a-InGaZnO<sub>4</sub> (low density, 4.75 g/cc), nearest metal to an H on metal at an O vacancy holding one H (charge -1; with two electrons trapped on metals) by LAK ΔSCF on r²SCAN geometries (remark: not checked against measurements; a learned potential made the glass; without the cell's charged background, about 0.2 eV higher per unit of positive charge; some sites may ionize in a larger cell; most sites are probably less stable than at charge +1) -> Zn 2p core-level shift (CLS) averaged over 4 Zn sites and referenced to the mean Zn binding energy in the defect-free film -0.19 eV, minimum Zn 2p core-level binding-energy shift over 4 Zn sites (relative to the Zn mean in the defect-free film) -0.80 eV, maximum ΔE<sub>B</sub>(Zn 2p) over 4 Zn-occupied sites, referenced to the mean for Zn in the defect-free film 0.27 eV